* ordered Mg2Sn0.5Si0.5O4 [No. 156], point defect V_O[0] (site 3 of 4), 42-atom cell, from the pure elements: SCAN (remark: doubtful: it includes the strain energy of another functional's geometry) E_f 6.74 eV
* Ta2Mo2C3 [No. 12], (010) surface plane, 4.6 Å film: DFT (PBEsol) theoretical bandgap energy 0.00 eV
* YWN3 [No. 26], (010) surface plane, 11.8 Å film: HSE06 hybrid DFT theoretical bandgap energy 2.33 eV
* VRu2Zn [No. 123], point defect Hf_V, 25% Hf: r2SCAN meta-GGA lattice parameter along the a axis 3.050 Å, cell length c 5.913 Å, doped-site bond distance d_avg, averaged over the 8 nearest neighbours 2.671 Å, ΔV_atom/V_atom 3.375 %
* CdHg2SeTe2 [No. 44], point defect Te_i[0], 30-atom cell, from the pure elements: PET-MAD-S 1.6 (machine-learned potential) E_f 1.20 eV
* ordered YSc1.5In0.5N3 [No. 5], point defect Y_Sc[0] (site 1 of 3), 36-atom cell, from the pure elements: r2SCAN+D3(BJ)-ATM E_f 0.52 eV
* calcium magnesium tungstate [No. 14]: HISS+SOC theoretical bandgap energy 5.60 eV
* Pd3Zn2O8 [No. 12], (110) surface plane, 10.0 Å film: r2SCAN+rVV10 ionization potential 6.64 eV
* alpha-cristobalite SiO2 [P41212]: HSE06 hybrid DFT theoretical bandgap energy 7.42 eV [expt.: SiO2 (phase not stated): band gap 9.0 eV (300 K)]
* MnNi2Al3, film, in (110) orientation,, about 8 Å thick, with In for the outermost Al: DFT-LDA mean density of states in a window of roughly ±0.2 eV centred on E_F 0.555 states/eV per atom, spin polarization P close to the Fermi level -6.09 %, largest on-site spin moment 2.521 Bohr magnetons
* Sc2Ir3Zn [P-3m1], (11-20) surface, 13.3 Å film: DFT (PBEsol) specific surface energy 2.10 J/m^2
* Hf2ZnAl3 [No. 166]: MS0 mean density of states in a window of roughly ±0.4 eV centred on E_F 0.430 states/eV per atom
* TiPd4Al3 [No. 166], (11-20) surface plane, 8.7 Å film: WC theoretical bandgap energy 0.00 eV
* TaCoCuAl [No. 216], point defect Ir_Co, 1 in 8: r2SCAN meta-GGA energy of substitution -1.04 eV
* MgTiAuAg [No. 216], (110) surface plane, 11.4 Å film: DFT-LDA mean density of states in a window of roughly ±0.2 eV centred on E_F 0.731 states/eV per atom
* YMn2PN [No. 63]: DFT-LDA (remark: doubtful: it includes the strain energy of another functional's geometry) formation energy from the elements -1.14 eV per atom
* NbGe2 [P6422], (0001) surface, 11.3 Å film: HSE06 hybrid DFT theoretical bandgap energy 0.00 eV [expt.: bulk NbGe2 (CrSi2 type, P6222): band gap 0 eV (metallic, no gap)]
* GdPdSb2 [No. 129], (100) surface plane, 8.8 Å film: DFT (PBEsol) mean density of states in a window of roughly ±0.2 eV centred on E_F 0.826 states/eV per atom, spin polarization P close to the Fermi level -17.61 %, largest on-site spin moment 6.946 Bohr magnetons
* MgZrZn2 [No. 225], (110) surface plane, 20.7 Å film: r2SCAN meta-GGA mean density of states in a window of roughly ±0.2 eV centred on E_F 0.385 states/eV per atom
* Zr7TaC4N4 [No. 6]: HSE06 hybrid DFT formation energy from the elements -1.26 eV per atom
* InSn3 [P63/mmc], (0001) surface, 10.9 Å film: optPBE-vdW E_vac − E_F 4.22 eV
* VCrFeSi [F-43m], (110) surface, 4.0 Å film: r2SCAN+SOC (remark: doubtful) E_vac − E_F 4.48 eV
* Ti2MoGe2Si4, film, in (001) orientation,, about 13 Å thick (on the ordered crystal's own axes), with Pt for the outermost Si: HSEsol mean density of states in a window of roughly ±0.2 eV centred on E_F 0.476 states/eV per atom
* Mg8Ag2In [No. 44], (010) surface plane, 7.1 Å film: DFT-LDA (remark: doubtful: it includes the strain energy of another functional's geometry) specific surface energy 0.96 J/m^2